Calculations on hexagonal Zr3Ni4Si2 (space group P-62m, hexagonal) with DFT-r2SCAN yield a mean net atomic charge of Zr from Bader analysis of 1.58 e, a mean net atomic charge of Ni from Bader analysis of -0.61 e and a mean net atomic charge of Si from Bader analysis of -1.14 e.